Simulation summary

Na2LiWO3Br3 (R3) | DFT-PBEsol | mean electron effective mass: 1.28 electron masses
Na2AgTlF6 (R3) | DFT (LDA) | mean electron effective mass: 0.57 electron masses
Mg6 S1 Se1 Te4 (P3m1), [0001], [11-20] shear strain component = +3.38% | PBEsol+D3 | mean electron effective mass: 0.22 electron masses
C1 S2 (P42/mnm) | r2SCAN+D3(BJ) (remark: doubtful) | mean electron effective mass: 1.51 electron masses
AsInS2 (R3m) | DFT-PBEsol (remark: doubtful) | mean electron effective mass: 0.21 electron masses
C1 Se2 (P42/mnm), [110], [001] shear strain component = +2.25% | HSEsol | mean electron effective mass: 1.20 electron masses
C3H9ClSi (P21/m), [001], [010] shear strain component = +3.6% | MGGAC | mean electron effective mass: 0.55 electron masses
Cs1 Li3 O12 Ta4 (Im-3) | DFT-PBEsol | mean electron effective mass: 0.48 electron masses